DFT results

When Sn2C3 (space group R-3m) is calculated with DFT (r2SCAN), the calculated energy gap is 0.00 eV. We ran mBJ on GaAlN$_2$ (space group P3m1, #156) and found that its calculated energy gap is 3.78 eV. When Pb$_6$OTe$_5$ (space group C2/m, #12) is calculated with DFT-PBEsol, the calculated energy gap is 0.58 eV. When SiGe$_3$C$_4$ (space group P$\bar{4}$3m, #215) (+2% [001] uniaxial strain) is calculated with GW (G0W0@PBE), the calculated energy gap is 2.28 eV.